According to HSE06, Fe3MnCs4O8 [#1] has an average volume per atom of 20.0 Å^3/atom.
At the r2SCAN+rVV10 level, PtGa2S4 [C2/m] (no spin) shows an average volume per atom of 20.3 Å^3/atom.
At the r2SCAN level, Ga2Ge [Cmcm] shows an average volume per atom of 20.2 Å^3/atom.
According to r2SCAN+rVV10, MoTaRhO7 [#5] has an average volume per atom of 11.3 Å^3/atom.